{"formula": "Sc3Sb2S", "sg": "P-3m1", "case": "neutral Sb_Sc defect (next to 6 Sb), vs. pure elements, 24 atoms/cell", "xc": "PET-OMat-S (machine-learned potential)", "ΔEf [eV]": 3.11}
{"formula": "TiAg2F8", "sg": "P-3m1", "xc": "DFT (PBEsol)", "formation energy from the elements [eV per atom]": -2.07}
{"formula": "InAl3AsSb3", "sg": "Amm2", "case": "Ge substituting for Al (next to 1 As and 3 Sb), 1 in 12", "xc": "r²SCAN+D3(BJ)-ATM+SOC", "remark": "doubtful: it includes the strain energy of another functional's geometry", "substitution energy E_sub [eV]": 1.49}
{"formula": "Sn2Si5", "sg": "P1", "case": "B substituting for Si (site 10 of 10), 1 in 20", "xc": "TM", "remark": "doubtful: it includes the strain energy of another functional's geometry", "substitution energy E_sub [eV]": 0.44}
{"formula": "Ta3W4Mo2", "sg": "P-3m1", "case": "neutral Mo-on-Ta antisite (next to 1 Mo, 3 Ta and 4 W), 36-atom cell", "xc": "r²SCAN+rVV10+SOC", "mean density of states in a window of roughly ±0.4 eV centred on EF [states/eV per atom]": 0.443}
{"formula": "WMoS2Te2", "sg": "Pmm2", "case": "Re_Mo defect (10-fold site), substitution level 1/4", "xc": "hybrid DFT (HSE06)", "calculated widest DOS gap near the Fermi level EF [eV]": 0.297, "calculated gap between the highest occupied and lowest unoccupied levels [eV]": 0.000}
{"formula": "WMoGeSi3", "sg": "Cmcm", "case": "(010) surface, 4.0 Å film", "xc": "r²SCAN+D3(BJ)+SOC", "mean density of states in a window of roughly ±0.2 eV centred on EF [states/eV per atom]": 0.879}
{"formula": "SnAt2", "case": "In_Sn defect in a sheet, substitution level 1/12", "xc": "DFT (r2SCAN)", "total spin moment ms of the cell [μB]": 1, "largest local magnetic moment (spin contribution) [μB]": 0.323}